Computed values

[harmonic transition-state theory on r2SCAN+rVV10//rev-vdW-DF2] surface reaction CNH₂(a) → CNH(a) + H(a) on the Si termination of HfSi(210) (unit cell axes b < c < a) (remark: the same calculation in rev-vdW-DF2 missed its lab check on barriers): log10 of the forward rate constant in s⁻¹ (200 °C) = 2.2, log10 of the forward rate constant in s⁻¹ (300 °C) = 4.2, log10 of the forward rate constant in s⁻¹ (400 °C) = 5.6, log10 of the backward rate constant in s⁻¹ (300 °C, per site at unit coverages) = 4.9
[harmonic transition-state theory on optB88-vdW//rev-vdW-DF2] SiH₂Cl(ads) → SiHCl(ads) + H(ads) on Si-terminated NbSi₂(10-12) (remark: the same calculation in rev-vdW-DF2 missed its lab check on barriers): log10 of the forward rate constant in s⁻¹ (200 °C) = 12.1, log10 of the forward rate constant in s⁻¹ (300 °C) = 12.3, log10 of the forward rate constant in s⁻¹ (400 °C) = 12.5, log10 of the backward rate constant in s⁻¹ (300 °C, per site at unit coverages) = 8.5
[harmonic transition-state theory on optB88-vdW//rev-vdW-DF2] cyclo[C(CH₂CH₃)CH₂CH₂CH₂CH]* → cyclo[C(CH₂CH₃)CH₂CH₂CHCH]* + H* on the Si-terminated (111) surface of NiSi₂ (remark: the same calculation in rev-vdW-DF2 missed its lab check on barriers): log10 of the forward rate constant in s⁻¹ (200 °C) = 4.7, log10 of the forward rate constant in s⁻¹ (300 °C) = 6.3, log10 of the forward rate constant in s⁻¹ (400 °C) = 7.5, log10 of the backward rate constant in s⁻¹ (300 °C, per site at unit coverages) = 4.4, log10 of the reaction probability per collision from the gas (300 °C) = -2.5
[harmonic transition-state theory on RPBE//rev-vdW-DF2] reaction Rh(acac)(cod)* → Rh(cyclo[CH2CH2CHCHCH2CHCHCH])(acac)* + H* on Rh(111) precovered with 10.2 H per nm², 1.57 nm² cell, acac: acetylacetonate, cod: 1,5-cyclooctadiene (remark: may be too fast, as any rise to the separated fragments isn't counted; the reactant is unbound in this method, so this means little): log10 of the forward rate constant in s⁻¹ (200 °C) = 0.9, log10 of the forward rate constant in s⁻¹ (300 °C) = 2.9, log10 of the forward rate constant in s⁻¹ (400 °C) = 4.4
[harmonic transition-state theory on rev-vdW-DF2] reaction cyclo[C(CH2CH3)CH2CH2CHCH]* → EtCpH* + H* on Ru(10-15), EtCpH: 1-ethylcyclopentadiene (remark: this method missed its lab check on barriers): log10 of the forward rate constant in s⁻¹ (200 °C) = 12.3, log10 of the forward rate constant in s⁻¹ (300 °C) = 12.5, log10 of the forward rate constant in s⁻¹ (400 °C) = 12.6, log10 of the backward rate constant in s⁻¹ (300 °C, per site at unit coverages) = 7.1
[harmonic transition-state theory on rev-vdW-DF2] the reaction SiHCl* → SiCl* + H* on Si-terminated TaSi2(10-12) (remark: this method missed its lab check on barriers): log10 of the forward rate constant in s⁻¹ (200 °C) = 13.0, log10 of the forward rate constant in s⁻¹ (300 °C) = 13.1, log10 of the forward rate constant in s⁻¹ (400 °C) = 13.1, log10 of the backward rate constant in s⁻¹ (300 °C, per site at unit coverages) = 10.6
[harmonic transition-state theory on RPBE//rev-vdW-DF2] loss of one H atom from adsorbed CH₄ to the Co/Si-terminated CoSi(100) surface, leaving CH₃* and H* (remark: the reactant is unbound in this method, so this means little): log10 of the forward rate constant in s⁻¹ (200 °C) = 3.7, log10 of the forward rate constant in s⁻¹ (300 °C) = 5.0, log10 of the forward rate constant in s⁻¹ (400 °C) = 5.9
[harmonic transition-state theory on rev-vdW-DF2] CH₄* → CH₃* + H* on Mo(110) (remark: this method missed its lab check on barriers): log10 of the forward rate constant in s⁻¹ (200 °C) = 4.1, log10 of the forward rate constant in s⁻¹ (300 °C) = 5.1, log10 of the forward rate constant in s⁻¹ (400 °C) = 5.7, log10 of the backward rate constant in s⁻¹ (300 °C, per site at unit coverages) = 0.4, log10 of the reaction probability per collision from the gas (300 °C) = -6.2
[harmonic transition-state theory on r2SCAN+rVV10//rev-vdW-DF2] reaction HN(CH3)2* → N(CH3)2* + H* on Si-terminated tetragonal MoSi2(112) precovered with 2.4 N(CH3)2 per nm², 1.24 nm² cell (remark: the same calculation in rev-vdW-DF2 missed its lab check on clean surfaces' barriers): log10 of the forward rate constant in s⁻¹ (200 °C) = 2.5, log10 of the forward rate constant in s⁻¹ (300 °C) = 4.3, log10 of the forward rate constant in s⁻¹ (400 °C) = 5.6, log10 of the backward rate constant in s⁻¹ (300 °C, per site at unit coverages) = 2.1
[harmonic transition-state theory on optB88-vdW//rev-vdW-DF2] reaction Pt(acac)2* + H* → Pt(acac)* + Hacac* on Si-terminated PtSi(011) (axes b < a < c), Hacac: acetylacetone (enol), acac: acetylacetonate (remark: the same calculation in rev-vdW-DF2 missed its lab check on barriers; a much lower path may exist; DFT didn't follow the whole path): log10 of the forward rate constant in s⁻¹ (200 °C, per site at unit coverages) = -2.1, log10 of the forward rate constant in s⁻¹ (300 °C, per site at unit coverages) = 0.3, log10 of the forward rate constant in s⁻¹ (400 °C, per site at unit coverages) = 1.9, log10 of the backward rate constant in s⁻¹ (300 °C, per site at unit coverages) = -19.1
[harmonic transition-state theory on RPBE//rev-vdW-DF2] conversion of Ta(CH₃CH(CH₂)CH₃)Br₄ to Ta(CH₃C(CH₂)CH₃)Br₄ + H (all species adsorbed) on the Al termination of Al₃Ta(110) (remark: the barrier may be too low, as DFT didn't follow the whole path): log10 of the forward rate constant in s⁻¹ (200 °C) = -4.4, log10 of the forward rate constant in s⁻¹ (300 °C) = -1.2, log10 of the forward rate constant in s⁻¹ (400 °C) = 1.1, log10 of the backward rate constant in s⁻¹ (300 °C, per site at unit coverages) = 5.7
[harmonic transition-state theory on r2SCAN+rVV10//rev-vdW-DF2] the reaction Ir(Me-amd)(CO)2* → Ir(CO)2* + Me-amd* on Al/Ir-terminated IrAl(110), Me-amd: N,N'-dimethylacetamidinate (remark: the same calculation in rev-vdW-DF2 missed its lab check on barriers): log10 of the forward rate constant in s⁻¹ (200 °C) = 10.8, log10 of the forward rate constant in s⁻¹ (300 °C) = 11.1, log10 of the forward rate constant in s⁻¹ (400 °C) = 11.3, log10 of the backward rate constant in s⁻¹ (300 °C, per site at unit coverages) = 6.1, log10 of the reaction probability per collision from the gas (300 °C) = 0.0
[harmonic transition-state theory on RPBE//rev-vdW-DF2] the reaction CH3CHCH* → CH3CHC* + H* on Al-terminated θ-CuAl2(001): log10 of the forward rate constant in s⁻¹ (200 °C) = 2.5, log10 of the forward rate constant in s⁻¹ (300 °C) = 4.5, log10 of the forward rate constant in s⁻¹ (400 °C) = 5.8, log10 of the backward rate constant in s⁻¹ (300 °C, per site at unit coverages) = 8.8
[harmonic transition-state theory on optB88-vdW//rev-vdW-DF2] SiClF₃(ads) → SiF₃(ads) + Cl(ads) on Si-terminated Mo₃Si(110) (remark: the same calculation in rev-vdW-DF2 missed its lab check on barriers): log10 of the forward rate constant in s⁻¹ (200 °C) = 7.9, log10 of the forward rate constant in s⁻¹ (300 °C) = 8.6, log10 of the forward rate constant in s⁻¹ (400 °C) = 9.0, log10 of the backward rate constant in s⁻¹ (300 °C, per site at unit coverages) = 2.4, log10 of the reaction probability per collision from the gas (300 °C) = -4.2
[harmonic transition-state theory on optB88-vdW//rev-vdW-DF2] reaction Al(EtCp)I2* → AlI2* + (EtCp)* on Al/Co-terminated CoAl(110) (remark: the same calculation in rev-vdW-DF2 missed its lab check on barriers; a bond is so stretched that an adsorbate may be little more than its pieces; the program warned about an electronic state; the barrier may be far too high, as the path may not begin at the reactant's lowest pose): log10 of the forward rate constant in s⁻¹ (200 °C) = -0.9, log10 of the forward rate constant in s⁻¹ (300 °C) = 1.7, log10 of the forward rate constant in s⁻¹ (400 °C) = 3.5, log10 of the backward rate constant in s⁻¹ (300 °C, per site at unit coverages) = 1.6
[harmonic transition-state theory on rev-vdW-DF2] surface reaction CH₃Cl(ads) → CH₃(ads) + Cl(ads) on C49-TiSi₂(021) with Si termination (lattice parameters a < c < b) (remark: this method missed its lab check on barriers): log10 of the forward rate constant in s⁻¹ (200 °C) = 8.3, log10 of the forward rate constant in s⁻¹ (300 °C) = 9.0, log10 of the forward rate constant in s⁻¹ (400 °C) = 9.6, log10 of the backward rate constant in s⁻¹ (300 °C, per site at unit coverages) = -9.3, log10 of the reaction probability per collision from the gas (300 °C) = -3.0